Computed values

DFT (r2SCAN) run on an extra B atom in amorphous Ti35Al15N50, in one cell, at the most stable site, with nearby atoms N 1.44, N 1.46, N 1.53, Ti 2.39, Al 2.41 Å away (remark: a most stable site has a host atom moved to another place, and a lower one may have been missed; a learned potential made the glass) finished: B vib. freq. (lowest of 3, fixed host) = 627 1/cm, B vibrational frequency (host atoms fixed, middle of three modes) = 896 1/cm, vibrational frequency ν_max of B (highest of 3 modes, fixed host) = 992 1/cm